PtIr$_{3}$GeSi$_{3}$ (space group Pm) by PET-OMat-S (machine-learned potential) -> formation energy -0.62 eV per atom
PdTaNbS$_{6}$, atomically thin sheet, +6% uniaxial strain along the shortest lattice vector by SCAN -> E$_{vac}$ − E$_{VBM}$ 6.10 eV
Zn7CdS8 (space group P3m1) by MACE-MPA-0 (machine-learned potential) -> formation energy -0.78 eV per atom
ordered Sc$_{0.6}$Ga$_{0.4}$N (space group I4/mmm), in the Sc$_{3}$In$_{2}$N$_{5}$ lattice by TPSS -> calculated bandgap energy 0.29 eV
Heusler MnPd2Ge (space group Fm-3m), -1.5% biaxial strain in the (001) plane by DFT-PBEsol -> V/N 14.3 Å³ per atom
CdAlS$_{2}$Cl (space group P2/m), in the CdScS$_{2}$Cl lattice by DFT-HSE06 -> calculated bandgap energy 1.89 eV
chromium mononitride (CrN) (space group I4/mmm), -1% biaxial strain parallel to (001) by DFT (LDA) (remark: doubtful) -> D(E) averaged from about 0.4 eV below to about 0.4 eV above E$_{F}$ 0.737 states/eV per atom
Mo$_{3}$C (space group Cmcm), pressure: 6 GPa by PET-MAD-S 1.6 (machine-learned potential) -> V/N 12.6 Å³ per atom
NbZrV$_{2}$Si$_{4}$ (space group Pmm2) by PET-OMat-S (machine-learned potential) -> V/N 15.3 Å³ per atom
GeZr3O8 (space group I4/mmm) by DFT-r2SCAN (remark: doubtful: the gap is so narrow that the bands may be inverted) -> CBM effective mass 0.38 m0
Ta$_{2}$Ag (space group P-3m1) by EAM (force field) (remark: doubtful: it relaxed to a cell whose proportions differ from the given one's by over 8%; without LO-TO splitting) -> top zone-centre optical mode 162 cm^-1
ZrTa2TiSi4 (space group Pmm2), +0.75% uniaxial strain along [010] by DFT-PBE -> cell parameter a 3.621 Å, b-axis lattice constant 7.687 Å, cell parameter along the c axis 4.667 Å, crystallographic density D$_{x}$ 7.840 g/cm³, nearest-neighbor distance averaged over all atoms 2.640 Å, smallest first-neighbour distance of zirconium 2.683 Å